At the GGA-PBEsol level, B20 CoGe (P213) shows a density of electronic states g(E) within roughly 0.2 eV on either side of the Fermi level of 0.370 states/eV per atom and a maximum site-projected spin moment of 0.000 μ_B.

At the GGA-PBEsol level, InTiN2 (C2/m) (ε_[010] = +1%, uniaxial) shows a density of electronic states g(E) within roughly 0.2 eV on either side of the Fermi level of 0.423 states/eV per atom.

At the r²SCAN level, AgInO (Cmme) (remark: doubtful: it relaxed to a cell whose proportions differ from the given one's by over 8%) shows a density of electronic states g(E) within roughly 0.2 eV on either side of the Fermi level of 0.099 states/eV per atom.

At the PBE+D3(BJ) level, In (I4/mmm) shows a density of electronic states g(E) within roughly 0.2 eV on either side of the Fermi level of 0.452 states/eV per atom, a mean Fermi velocity ⟨v_F⟩ of 14.91 10⁵ m/s, an arithmetic mean of the Voigt and Reuss shear moduli of 4.46 GPa, an E_VRH of 12.91 GPa, an elastic stiffness c11 of 50.75 GPa and an elastic stiffness c12 of 34.98 GPa. When it is measured, the shear modulus is 3.68 GPa (A6), the Young's modulus is 10.8 GPa (face-centred tetragonal), the C11 is 45.35 GPa (bct, single crystal, 300 K) and the C12 is 39.5 GPa (single crystal, 293 K).

At the PBE+D3(BJ) level, ZrVS2Se2 (P-3m1) (+1.5% (0001) biaxial strain) shows a density of electronic states g(E) within roughly 0.2 eV on either side of the Fermi level of 0.457 states/eV per atom, a spin polarization near the Fermi level of 71.01 %, a maximum site-projected spin moment of 1.242 μ_B, an E(ε) − E(0) of 3.593 meV atom⁻¹ and a ⟨σ_∥⟩ (tension positive) of 1.892 GPa.

At the GGA-PBE level, TeMoO6 (P4/mmm) (remark: doubtful) shows a density of electronic states g(E) within roughly 0.2 eV on either side of the Fermi level of 0.364 states/eV per atom.

According to GGA-PBE, CoTiGe (P-62m) has a density of electronic states g(E) within roughly 0.2 eV on either side of the Fermi level of 0.751 states/eV per atom, a spin polarization near the Fermi level of 14.37 % and a maximum site-projected spin moment of 0.251 μ_B.

At the GGA-PBE level, TiNbGe2Si2 (C2) (+1.6% biaxial strain in the (100) plane, other dimensions held) shows a density of electronic states g(E) within roughly 0.2 eV on either side of the Fermi level of 0.319 states/eV per atom, an E(ε) − E(0) of 8.124 meV atom⁻¹ and a ⟨σ_∥⟩ (tension positive) of 5.242 GPa.

According to TPSS, 1T-TiSe2 (P-3m1) has a density of electronic states g(E) within roughly 0.2 eV on either side of the Fermi level of 0.297 states/eV per atom and a mean Fermi velocity ⟨v_F⟩ of 4.169 10⁵ m/s.

At the r²SCAN level, PtSb (P6_3/mmc) (lattice parameters set to PtBi values) shows a density of electronic states g(E) within roughly 0.2 eV on either side of the Fermi level of 0.467 states/eV per atom and a mean Fermi velocity ⟨v_F⟩ of 8.063 10⁵ m/s.

According to GGA-PBEsol, NiCu3 (C2/m) (+0.75% biaxial strain in the (001) plane) has a density of electronic states g(E) within roughly 0.2 eV on either side of the Fermi level of 0.518 states/eV per atom, an E(ε) − E(0) of 0.705 meV atom⁻¹ and a ⟨σ_∥⟩ (tension positive) of 1.527 GPa.

At the GGA-PBEsol level, Cr (Im-3m) (remark: doubtful) shows a density of electronic states g(E) within roughly 0.2 eV on either side of the Fermi level of 0.688 states/eV per atom, a mean Fermi velocity ⟨v_F⟩ of 5.322 10⁵ m/s, an arithmetic mean of the Voigt and Reuss shear moduli of 133.1 GPa, an E_VRH of 345.0 GPa, an elastic stiffness c11 of 528.8 GPa and an elastic stiffness c12 of 157.7 GPa. Experiment gives Cr (Im-3m) a shear modulus of 117 GPa (bcc), a Young's modulus of 279.1 GPa (isotropic), a C11 of 350 GPa (single crystal, 293 K) and a C12 of 67.8 GPa (bcc, single crystal, 298 K).

At the GGA-PBEsol level, NaCl-type HfC (ε_[001] = +1%, uniaxial) shows a density of electronic states g(E) within roughly 0.2 eV on either side of the Fermi level of 0.144 states/eV per atom, an E(ε) − E(0) of 1.718 meV atom⁻¹ and an axial stress under uniaxial loading (tensile positive) of 4.871 GPa.

At the LDA level, BaSb2 (Cmmm) shows a density of electronic states g(E) within roughly 0.2 eV on either side of the Fermi level of 0.550 states/eV per atom and a mean Fermi velocity ⟨v_F⟩ of 4.576 10⁵ m/s.

At the LDA level, Ga3AsSb2 (P3m1) (+2% biaxial strain in the (0001) plane) shows a density of electronic states g(E) within roughly 0.2 eV on either side of the Fermi level of 0.041 states/eV per atom, an E(ε) − E(0) of 7.919 meV atom⁻¹ and a ⟨σ_∥⟩ (tension positive) of 2.466 GPa.

At the WC level, Mo3TiN4 (P2/m) shows a density of electronic states g(E) within roughly 0.2 eV on either side of the Fermi level of 0.413 states/eV per atom.